Calculated properties

formula & space group & method & result \\
\hline
strontium nickel ruthenium phosphide (SrNiRuP$_{2}$) & I-4m2, #119 & DFT (r2SCAN) & Ni 3d orbital occupancy per atom 8.9; centre of gravity of the occupied Ni 3d states with respect to the Fermi energy -2.76 eV; Ru 4d orbital occupancy per atom 7.5; centre of gravity of the occupied Ru 4d states with respect to the Fermi energy -3.51 eV; P 3p orbital occupancy per atom 3.9; centre of gravity of the occupied P 3p states with respect to the Fermi energy -4.48 eV \\
lithium gallium vanadium oxide (LiGaV$_{4}$O$_{8}$) & I-4, #82 & r²SCAN+U & Ga 4s orbital occupancy per atom 0.5; VBM-referenced center of mass of the occupied Ga 4s partial DOS -7.86 eV; Ga 4p orbital occupancy per atom 0.7; VBM-referenced center of mass of the occupied Ga 4p partial DOS -6.07 eV; V 3d orbital occupancy per atom 3.1; VBM-referenced center of mass of the occupied V 3d partial DOS -2.44 eV \\
YTaRh$_{2}$ intermetallic & P4/mmm, #123 & DFT (r2SCAN) & Y 4d orbital occupancy per atom 2.1; centre of gravity of the occupied Y 4d states with respect to the Fermi energy -2.06 eV; Ta 5d orbital occupancy per atom 3.8; centre of gravity of the occupied Ta 5d states with respect to the Fermi energy -3.51 eV; Rh 4d orbital occupancy per atom 8.3; centre of gravity of the occupied Rh 4d states with respect to the Fermi energy -3.15 eV \\
AuSiTe & C2/m, #12 & r²SCAN+rVV10 & Au 5d orbital occupancy per atom 9.6; centre of gravity of the occupied Au 5d states with respect to the Fermi energy -5.13 eV; Si 3p orbital occupancy per atom 2.8; centre of gravity of the occupied Si 3p states with respect to the Fermi energy -4.48 eV; Te 5s orbital occupancy per atom 1.9; centre of gravity of the occupied Te 5s states with respect to the Fermi energy -11.61 eV \\
K2Pd(CN)4 & P21/c & DFT (r2SCAN) & N 2p orbital occupancy per atom 3.7; VBM-referenced center of mass of the occupied N 2p partial DOS -2.33 eV \\
Zr2Te3 & C2/m & r²SCAN+rVV10 & Zr 4d orbital occupancy per atom 3.1; centre of gravity of the occupied Zr 4d states with respect to the Fermi energy -2.73 eV; Te 5s orbital occupancy per atom 1.7; centre of gravity of the occupied Te 5s states with respect to the Fermi energy -11.86 eV; Te 5p orbital occupancy per atom 4.4; centre of gravity of the occupied Te 5p states with respect to the Fermi energy -3.55 eV \\
beta-Na$_{3}$AlH$_{6}$ & Fm-3m, #225 & DFT (r2SCAN) & Al 3p orbital occupancy per atom 2.2; VBM-referenced center of mass of the occupied Al 3p partial DOS -3.06 eV; H 1s orbital occupancy per atom 1.4; VBM-referenced center of mass of the occupied H 1s partial DOS -2.27 eV \\
VSe2 & Fmm2 & r²SCAN+rVV10 & V 3d orbital occupancy per atom 3.8; VBM-referenced center of mass of the occupied V 3d partial DOS -2.12 eV; Se 4p orbital occupancy per atom 4.4; VBM-referenced center of mass of the occupied Se 4p partial DOS -2.97 eV \\